{"formula": "La/P co-substituted Pca2₁ Hf0.5Zr0.5O2 (La on 3.12% of cation sites, P on 3.12% of cation sites)", "case": "no applied stress, random alloy modelled by one Hf15Zr15LaPO64 SQS, single-domain, axis convention: 1 the longest axis, 3 parallel to P on the fluorite-referenced branch", "xc": "DFT-HSE06", "remark": "not checked against measurements", "piezoelectric stress coefficient e33 [C/m2]": -1.23, "piezoelectric stress coefficient e31 [C/m2]": -2.05, "piezoelectric stress coefficient e32 [C/m2]": -1.54, "piezoelectric stress coefficient e15 [C/m2]": -0.24, "piezoelectric stress coefficient e24 [C/m2]": 0.56}